Simulation summary

Q: What does r2SCAN+rVV10 give for Sr2Ni2InSn5 [Amm2] (remark: doubtful)?
A: The mixing energy relative to SrNiSn3 and SrNiIn3 in the I4mm structure is -11.17 meV atom⁻¹.

Task: estimate the HSE06 result for SnIn5Ni2Sr2 [#5] (remark: doubtful).
Answer: mixing energy relative to SrNiSn3 and SrNiIn3 in the I4mm structure -14.79 meV atom⁻¹